Calculated properties

According to r²SCAN, CaGdPd6 in Pmma, no. 51 has a density of 10.04 g/cm³, an energy above competing phases of 26 meV/atom, a cohesive energy of 4.52 eV/atom and a states at Fermi level of 0.60 per eV per atom.